Ta3N5 (Cmcm), Ge on Ta's site, site 8f at 0 0.13 0.56 by HSE06 -> E(+3/+2) - E<sub>VBM</sub> 0.89 eV, E<sub>CBM</sub> - E(+3/+2) 1.35 eV
cubic Hf<sub>2</sub>C (Fd-3m), dilute O<sub>C</sub> defect by r2SCAN (remark: with a chemical potential of -2.32 eV for the replaced atom) -> enthalpy of dissolution of the solute from its elemental form -5.27 eV
monoclinic aluminum vanadate (C2/m), Mg<sub>Al</sub> defect by HSE06 -> E(+1/0) - E<sub>VBM</sub> 0.64 eV, E<sub>CBM</sub> - E(+1/0) 3.23 eV, E(0/-1) - E<sub>VBM</sub> 0.65 eV, E<sub>CBM</sub> - E(0/-1) 3.22 eV
Ba2TeSe2 (I4/mmm), Ba vacancy, in the growth that favours it most by r²SCAN+rVV10 with HSE06 band edges -> E<sub>form</sub> (E<sub>F</sub> at midgap) 0.42 eV